Compound  Symmetry  System  Method  Result
ZrW2O8  P-3m1  nanosheet, 2 ML  r²SCAN+D3(BJ)  ionization energy 9.35 eV
PtS2  Fd-3m  (001)-oriented surface, 12.5 Å slab  MACE-MPA-0+D3(BJ) (machine-learned potential)  specific surface energy 1.11 J m-2